First-principles data

Calculations on MgTl₂SiTe₄ (space group I4̄2m) with TM yield a calculated min. direct gap of 0.820 eV.

Calculations on a CsPb₂Cl₅(100) slab (space group Immm) (slab thickness = 6.5 Å) with HLE16 yield a calculated min. direct gap of 4.111 eV.